Simulation summary

compound, method, result
"CoSi2 on Si, type B, 2/3 Al in plane 0, doped to 3 × 10²⁰ cm⁻³", PBE, work of separation 3.20 J/m²; Fermi level's depth in the slab's own bands 0.00 eV; log10 of the n-type contact resistivity -9.15 Ω cm²; log10 of the p-type contact resistivity -8.85 Ω cm²
"TiN/2.4 nm HfO2/0.7 nm SiO2 gate stack (cap plane: 1 Al + 2 Zr, O-plane vacancies: 3, contact-plane vacancies: 4, 2nd plane: 2 O)", PBEsol rigid separation, work of separation 8.30 J/m²
"TiC metal gate on 2.1 nm HfO2 over a 0.7 nm SiO2 interfacial layer (3 C incorporated in the O plane, 3 Hf and 1 Ta in the contact plane)", PBEsol rigid separation, work of separation 9.25 J/m²
WC electrode on a bilayer dielectric of 2.2-nm-thick HfO2 and 0.4-nm-thick SiO2 with 1 nitrogen atom(s) in the oxygen plane and 3 platinum atom(s) in the contact plane, PBEsol rigid separation, work of separation 4.00 J/m²
"HfN on 1.8 nm HfO2 and 0.7 nm SiO2, oxygen plane with 1 N", PBEsol rigid separation, work of separation 5.43 J/m²